First-principles data

We ran r2SCAN meta-GGA on monoclinic AgCuPtPdNa₂ in #11 and found that its formation enthalpy is -0.2 eV atom⁻¹.

We ran r2SCAN+rVV10 on the (01-12) face of trigonal indium(I) selenide (In₂Se) in #164 and found that its E_vac − EF is 3.8 eV.

We ran r2SCAN meta-GGA on the (11-20) face of trigonal Al₂OsRu₂Ti in #164 and found that its adsorption energy of intact N₂ (r²SCAN) is -1.66 eV.

When the neutral V_Bi defect in rhombohedral BiSn₂Sr in #166 is calculated with r2SCAN+rVV10, the change in net magnetic moment per vacancy is 0.00 μB.